Within r2SCAN meta-GGA, Sr2Cu3AuSn4 in P-4m2 is found to have an ε2 at 0.5 eV excluding the intraband (Drude) term of 54, an ε2 at 0.75 eV excluding the intraband (Drude) term of 35, an ε2 at 1 eV excluding the intraband (Drude) term of 18, an ε2 at 1.25 eV excluding the intraband (Drude) term of 23, an ε2 at 1.5 eV excluding the intraband (Drude) term of 15 and an ε2 at 2 eV excluding the intraband (Drude) term of 8.5.
Within r2SCAN meta-GGA, calcium nickel germanide (CaNiGe3) in I4mm, No. 107 is found to have an ε2 at 0.5 eV excluding the intraband (Drude) term of 52, an ε2 at 0.75 eV excluding the intraband (Drude) term of 47, an ε2 at 1 eV excluding the intraband (Drude) term of 44, an ε2 at 1.25 eV excluding the intraband (Drude) term of 23, an ε2 at 1.5 eV excluding the intraband (Drude) term of 18 and an ε2 at 2 eV excluding the intraband (Drude) term of 24.
TiV2Re3 in P4/mmm was studied in r2SCAN meta-GGA, where its ε2 at 0.5 eV excluding the intraband (Drude) term equals 24, its ε2 at 0.75 eV excluding the intraband (Drude) term equals 18, its ε2 at 1 eV excluding the intraband (Drude) term equals 32, its ε2 at 1.25 eV excluding the intraband (Drude) term equals 42, its ε2 at 1.5 eV excluding the intraband (Drude) term equals 37 and its ε2 at 2 eV excluding the intraband (Drude) term equals 24.
intermetallic SrRhPdAl5 in Imm2, No. 44 was studied in r2SCAN meta-GGA, where its ε2 at 3 eV excluding the intraband (Drude) term equals 9.5 and its ε2 at 5 eV excluding the intraband (Drude) term equals 6.7.
Within r2SCAN meta-GGA, HfTiRh4Zn2 in P4/mmm is found to have an ε2 at 3 eV excluding the intraband (Drude) term of 20 and an ε2 at 5 eV excluding the intraband (Drude) term of 11.
intermetallic Sr2Pt3GaSn4 in P-4m2, No. 115 was studied in r2SCAN meta-GGA, where its ε2 at 0.5 eV excluding the intraband (Drude) term equals 59, its ε2 at 0.75 eV excluding the intraband (Drude) term equals 36, its ε2 at 1 eV excluding the intraband (Drude) term equals 25, its ε2 at 1.25 eV excluding the intraband (Drude) term equals 28, its ε2 at 1.5 eV excluding the intraband (Drude) term equals 22 and its ε2 at 2 eV excluding the intraband (Drude) term equals 14.
Ta3Al2N in P4132 was studied in r2SCAN meta-GGA, where its ε2 at 0.5 eV excluding the intraband (Drude) term equals 106, its ε2 at 0.75 eV excluding the intraband (Drude) term equals 50, its ε2 at 1 eV excluding the intraband (Drude) term equals 42, its ε2 at 1.25 eV excluding the intraband (Drude) term equals 30, its ε2 at 1.5 eV excluding the intraband (Drude) term equals 22 and its ε2 at 2 eV excluding the intraband (Drude) term equals 24.
intermetallic HfTiMn2 in Fm-3m, No. 225 was studied in r2SCAN meta-GGA, where its ε2 at 3 eV excluding the intraband (Drude) term equals 13 and its ε2 at 5 eV excluding the intraband (Drude) term equals 12.